## C15H14O5 [P21]
r²SCAN+rVV10 shifted to the HSE06 gap results
static index of refraction (electronic only): 1.68
electronic contribution to the dielectric constant: 2.82
optical constant n at 589 nm: 1.72
optical anisotropy Δn in the long-wavelength limit: 0.116
optical anisotropy Δn (589 nm): 0.132
Abbe number (ν_d): 24

## Fr2EuAgF6 [Fm-3m]
r²SCAN shifted to the HSE06 gap results
static index of refraction (electronic only): 1.67
electronic contribution to the dielectric constant: 2.79
optical constant n at 589 nm: 1.77
Abbe number (ν_d): 5.1
E_onset (direct absorption, α = 1/μm): 2.84 eV
calculated absorption onset relative to the band gap: 0.00 eV